reaction MoBr4(g) + 3/2 Si2H6(g) → MoSi2(s) + SiBr4(g) + 9/2 H2(g)
functional: CCSD(T) with measured sublimation enthalpies and rev-vdW-DF2's formation energy of the solid
enthalpy change of the reaction at 298 K: -5.35 eV